Computed values

Formula & Case & Theory & Remark & Result \\
\hline
rearranged, initially bare monoclinic HfO2(001) surface at an adsorbed HCl coverage of 0.9 nm⁻² & A = 1.05 nm² per surface cell & r²SCAN+rVV10 & - & shift of the vacuum level from the unmodified surface, relative to the potential deep in the slab -0.29 eV \\
the Si adatom on Si-terminated C40 TaSi2(10-10) & top atoms shifted to the lowest form found in the cut's own cell & PBEsol + transition-state theory with r²SCAN vibrations & the same calculation in r2SCAN missed its lab check on pure metals' adatoms; its lowest form is Si vacancy plus 2 × Si adatom; a lower path may exist; this form of the face wouldn't be stable in equilibrium & log10 D_defect (cm²/s) at 300 °C, ⊥ [010] -12.0 \\
transition state for gas-phase ligand exchange between Si(OCH3)4 and AlH3 to give SiH(OCH3)3 and AlH2(CH3O) & on the singlet surface & ωB97X-D3(BJ) & - & imaginary frequency magnitude 118 cm-1; r_Si–Al (extra reactant–reactant bond) 2.86 angstrom; Si-Al Mayer bond order (extra bond between the reactants) 0.16; total Hirshfeld charge of the reactant 1 fragment -0.03 e \\
hydroxyl-covered monoclinic ZrO2(-111) with a bridging OH density of 4.5 × 10¹⁴ cm⁻² & surface O atom (bonded to H and 3 Zr; donating an H bond to O; 1.3 Å below the adsorbate-free surface's top heavy atom) beside reacted tBuCOOH (split into C5H9O2 (on Zr) and H (on O)), surface coverage 0.75 nm⁻² & r²SCAN on r²SCAN+rVV10 geometries & other products may be lower & net Bader charge of the oxygen atom in the ground state -1.33 e; Bader atomic charge q(O) in the core-hole final state, hole charge counted -0.88 e \\